Formula; Symmetry; System; Functional; Remark; Result
Pd2AuZn; P4/mmm; -; DFT (r2SCAN); -; "lattice constant a 2.943 Å; lattice constant c 6.952 Å; density 13.10 g/cm³; mean distance to the nearest neighbour 2.653 Å; mean distance from Pd to its 13 nearest neighbours 2.814 Å"
Fe3Co4Ni5; P2/m, no. 10; neutral nickel vacancy (site 1 of 3), 24-atom supercell; BEEF-vdW; -; "density of states within about 0.4 eV of the Fermi level 0.858 states/eV per atom; spin polarisation near the Fermi level -55.90 %; net spin moment of the cell 34.59 μB; largest spin moment on one atom 2.768 μB"
Sc5SnBi4; I4/m, no. 87; lead atom occupying a bismuth lattice site, 1 out of 12; DFT (r2SCAN); -; density of states within about 0.4 eV of the Fermi level 0.362 states/eV per atom
MnCu3Al4; P4/mmm; -; hybrid DFT (HSE06); doubtful: it includes the strain energy of another functional's geometry; formation energy -0.16 eV/atom
Sn2Zr3Se8; C2/m, no. 12; -; r2SCAN-L; doubtful: it includes the strain energy of another functional's geometry; formation energy -1.11 eV/atom
Rb2HgO2; I4/mmm, no. 139; cadmium atom occupying a mercury lattice site, 1 out of 9; DFT (r2SCAN); doubtful; mean distance from the doped site to its 2 nearest neighbours 1.955 Å
Zr6GaBi2; P-62m, no. 189; -; DFT-LDA; doubtful: it includes the strain energy of another functional's geometry; formation energy -0.50 eV/atom
Ba2Au; I4/mcm, no. 140; (100) surface plane, 15.7 Å thin film; r2SCAN+rVV10; -; surface energy 0.41 J/m2